Experimentally, unstrained Cu2MgSiS4 (orthorhombic, Pmn21) has a band gap of 3.2 eV.
Q: What does RS-DDH give for Cu₂MgSiS₄ in #121 (on the lattice of Cu2CdSiS4)?
A: The calculated energy band gap is 2.82 eV.

Q: What does DFT-r2SCAN give for Sr₂NiCuP₂ in #187?
A: The V/N is 20.3 Å^3/atom.

Q: What does PET-OMat-S (machine-learned potential) give for Mg3SSeTe in Imm2 (remark: without LO-TO splitting)?
A: The highest Γ-point phonon frequency is 322 cm-1.

Q: What does DFT-PBEsol give for NaZnAs in #186 (remark: without LO-TO splitting)?
A: The highest Γ-point phonon frequency is 220 cm-1.

Task: estimate the DFT-PBEsol result for Sr4BiAs in Cmcm.
Answer: formation energy per atom -0.82 eV/atom

Task: estimate the DFT-HSE06 result for SrB2SiO6 in R-3.
Answer: density ρ 3.804 g/cm3, average nearest-neighbor distance 1.529 Å, unit-cell edge length a 4.678 Å, length of lattice vector c 16.12 Å and average distance from the Sr site to its 6 nearest neighbors 2.543 Å

Task: estimate the r2SCAN+rVV10 result for wolframite-type GaNbO₄.
Answer: formation energy per atom -2.63 eV/atom

Task: estimate the DFT-r2SCAN result for Co₇Al₂ in #164.
Answer: polycrystalline transverse sound velocity 3.602 km s⁻¹ and Debye temperature (elastic) 530.7 K

Task: estimate the DFT-HSE06 result for WTe3Se8 in R-3m.
Answer: electronic DOS in a window of about ±0.4 eV centered on the Fermi energy 0.297 states/eV per atom

Task: estimate the DFT-PBEsol result for CdHgSTe in Pmm2 (-0.8% biaxial strain in the (001) plane).
Answer: V/N 29.2 Å^3/atom

Task: estimate the DFT (LDA) result for ScInPbCl₆ in #149 (on the lattice of ScInPbBr6) (remark: without LO-TO splitting).
Answer: highest Γ-point phonon frequency 262 cm-1

Q: What does DFT-PBEsol give for ScRuCo₂C in #123 (+2% biaxial strain in the (001) plane)?
A: The electronic DOS in a window of about ±0.2 eV centered on the Fermi energy is 0.418 states/eV per atom, the spin polarisation of the electronic states near the Fermi level is -45.77 %, the max. atomic spin moment ms is 0.550 μ_B, the E(ε) − E(0) is 13.65 meV atom⁻¹ and the mean in-plane stress σ∥ (positive = tensile) is 9.113 GPa.